Within MACE-MPA-0 (machine-learned potential), Si2Ge3C (space group #44) ((001) in-plane biaxial strain of -0.5%) is found to have an energy relative to the unstrained structure of 0.249 meV/atom and a ⟨σ∥⟩ (tension positive) of -0.458 GPa. In2GaP3 (space group P3m1) was studied in DFT-PBEsol, where its average volume per atom equals 23.6 A^3/atom. Within DFT-PBEsol, the scandium silver oxide ScAgO2 (space group #194) (at a pressure of 4 GPa) is found to have a lowest optical phonon frequency at Γ (imaginary shown as negative) of 33.16 cm^-1, a directionally averaged lattice thermal conductivity κL at 300 K of 21.95 W/mK, a κL perpendicular to c at 300 K of 18.71 W/mK, a lattice thermal conductivity parallel to c (300 K) of 28.44 W/mK and a mean phonon thermal conductivity κph at 300 K, excluding phonon-isotope scattering of 22.03 W/mK. the magnesium zinc indium oxide MgZnIn4O8 (space group #160) was studied in DFT (r2SCAN), where its average volume per atom equals 12.6 A^3/atom. Within hybrid DFT (HSE06), NbP4 (space group C2/c) is found to have an enthalpy of formation of -0.43 eV atom⁻¹. the vanadium gallium oxide V3GaO8 (space group #8) (ε_[010] = -2.4%, uniaxial) was studied in DFT-PBEsol, where its largest single-site spin moment (m_max) equals 0.708 μ_B, its energy relative to the unstrained structure equals 4.870 meV/atom and its uniaxial stress (+ tensile, − compressive) equals -5.675 GPa. Within PET-OMat-S (machine-learned potential), the rubidium lithium bismuth antimonide Rb4Li2BiSb (space group #38) is found to have a lowest optical phonon frequency at Γ (imaginary shown as negative) of 37.34 cm^-1. Within optPBE-vdW, SiC (space group #40) is found to have an enthalpy of formation of 0.73 eV atom⁻¹. In experiments on SiC (phase not stated), the formation enthalpy is -65.3 kJ/mol (298 K, marked uncertain).